According to DFT-PBEsol, Ni3In4(110) in C2/m (7.8 Å film) has a vacuum work function of 4.2 eV.

According to vdW-DF-C09, an ultrathin sheet of HfZr2TiTe8 in P2/m (2 layers) (remark: doubtful) has a vacuum work function of 4.9 eV.

According to DFT (r2SCAN), IrRh4Al5(110) in P4/mmm (8.4 Å film) has a vacuum work function of 5.0 eV.

At the DFT (LDA) level, a (110) film of MgCo3Al2 (about 8 Å thick) shows a vacuum work function of 4.4 eV.

At the WC level, Pd5Cu4(101) in I4/mmm (13.4 Å film) shows a vacuum work function of 4.8 eV.

According to r2SCAN+rVV10, MgRuNiGa(110) in F-43m (10.5 Å film) has a vacuum work function of 4.4 eV.

According to DFT (r2SCAN), La2PdAl6(10-10) in P-3m1 (15.7 Å film) has a vacuum work function of 3.0 eV.

At the HISS level, Fe3RhCo2(110) in P4/mmm (6.0 Å film) (remark: doubtful) shows a vacuum work function of 4.8 eV.